DFT results

optPBE-vdW run on ZnHg₂STe₂ (I4̄m2) finished: c44 = 17.69 GPa, ν (Hill average) = 0.350, polycrystalline longitudinal elastic wave velocity v_l = 2.961 km s⁻¹, polycrystalline shear wave velocity = 1.422 km s⁻¹, Debye temperature from elastic constants = 150.8 K
PBEsol run on Zn₃La₂Mg (P4/mmm) finished: calculated VBM–CBM gap = 0.00 eV